First-principles data

According to DFT-LDA, a film with its surfaces parallel to the (001) planes of NiIrO4 (~10 Å thick, indexed on the ordered crystal's axes, outermost O replaced by N) has a magnetic moment of 0.0 μ_B/atom.
According to HISS, the (100) surface plane of Pt6IrFe [I4/mmm] (9.6 Å thick layer) has a magnetic moment of 0.8 μ_B/atom.
At the r²SCAN level, the (11-20) surface plane of VHfCr2N4 [R3m] (4.5 Å thick layer) (remark: doubtful) shows a magnetic moment of 0.7 μ_B/atom.
According to r²SCAN, manganese monogermanide [P6/mmm] has a magnetic moment of 1.1 μ_B/atom. When MnGe (B20, P213) is measured, the saturation moment per atom is 0.95 μB (in a saturating field, 5 K, approximate; field-induced technical saturation above about 13 T, helimagnet, magnetization curves).
According to GGA-PBEsol, AlRuMnNb [F-43m] has a magnetic moment of 0.2 μ_B/atom.
At the HSE level, the (001) surface plane of wolframite-type iron(II) molybdate (7.3 Å thick layer) shows a magnetic moment of 0.7 μ_B/atom.
According to BEEF-vdW, Mn3CuIn4 [I4/mmm] (remark: not the ground state) has a magnetic moment of 1.2 μ_B/atom.
At the r²SCAN level, a (001) film of HfVO4 (about 10 Å thick ({110} on the underlying tetragonal axes), with Se for the outermost O) (remark: doubtful: the k-mesh, or the interpolation on it, may be too coarse) shows a magnetic moment of 0.2 μ_B/atom.
According to r²SCAN, the (110) surface plane of GaMn2Mo [P4/mmm] (6.3 Å thick layer) (remark: doubtful) has a magnetic moment of 1.5 μ_B/atom.
According to optPBE-vdW, Co3W [I4/mmm] has a magnetic moment of 0.1 μ_B/atom.
At the HSE level, the (010) surface plane of chromium disilicide [Fddd] (9.5 Å thick layer) (remark: doubtful) shows a magnetic moment of 0.3 μ_B/atom.
At the HSE level, Zn2Co5Fe [I4/mmm] shows a magnetic moment of 1.5 μ_B/atom.
At the r²SCAN level, Ni4Co4Pt5Fe3Pd4 [I4mm] shows a magnetic moment of 1.1 μ_B/atom.
According to WC, the (0001) surface plane of D019 Co3Mo (4.0 Å thick layer) has a magnetic moment of 0.5 μ_B/atom.
According to r²SCAN, the (110) surface plane of Co4VTi3 [P4/mmm] (8.3 Å thick layer) (remark: doubtful) has a magnetic moment of 0.2 μ_B/atom.
According to HSE, the (100) surface plane of SnNi2Pu2 [P4/mbm] (7.0 Å thick layer) (remark: not the ground state) has a magnetic moment of 2.1 μ_B/atom.
According to r2SCAN+D3(BJ)-ATM, the (100) surface plane of VRb2Cl3F [Immm] (8.4 Å thick layer) (remark: not the ground state) has a magnetic moment of 0.4 μ_B/atom.
At the r²SCAN level, the (11-20) surface plane of Cu3Ni2Pt [P-6m2] (5.2 Å thick layer) (remark: doubtful) shows a magnetic moment of 0.2 μ_B/atom.
According to HSE06+D3(BJ), ordered Hf0.5Ti0.5Br2.5I0.5 [Cm] has a magnetic moment of 0.2 μ_B/atom.
According to HSE12s, the (0001) surface plane of D019 InNi3 (4.2 Å thick layer) has a magnetic moment of 0.7 μ_B/atom.
According to HSE, the (10-10) surface plane of In2Pd4Ti3 [P-3m1] (3.8 Å thick layer) has a magnetic moment of 0.4 μ_B/atom.
According to GGA-PBEsol, the (100) surface of Ba2Ag2CoO2Se2 [I4/mmm] (6.0 Å film) has a magnetic moment of 0.3 μ_B/atom.
According to DFT-LDA, VScO3 [Pnma] has a magnetic moment of 0.4 μ_B/atom.
At the BEEF-vdW level, Na3FeSiCO7 [P21/m] (remark: not the ground state) shows a magnetic moment of 0.4 μ_B/atom.
At the r²SCAN level, the (101) surface plane of Pt3Fe2V [P4/mmm] (10.5 Å thick layer) (remark: doubtful) shows a magnetic moment of 1.3 μ_B/atom.
According to optB88-vdW, chromium thiophosphate [C2/m] has a magnetic moment of 0.5 μ_B/atom.
At the r²SCAN level, a (10-10) film of Be3N2 (about 7 Å thick, with Mn for the outermost Be) shows a magnetic moment of 0.7 μ_B/atom.
At the HLE17 level, Pd2RuO6 [P-31m] shows a magnetic moment of 0.0 μ_B/atom.
According to HSE, cubic cesium sodium iron chloride has a magnetic moment of 0.5 μ_B/atom.
At the HSE level, Ni3Co [R-3m] shows a magnetic moment of 1.1 μ_B/atom. In the lab, Co0.25Ni0.75 (alloy, Fm-3m) shows a saturation moment per atom of 0.89 μB.
At the r²SCAN level, a (110) film of MoMn2Al (about 8 Å thick, with Ga for the outermost Al) (remark: doubtful) shows a magnetic moment of 1.2 μ_B/atom.
According to HLE16, the (001) surface plane of FeLiSi2O6 pyroxene [C2/c] (9.9 Å thick layer) (remark: not the ground state) has a magnetic moment of 0.5 μ_B/atom.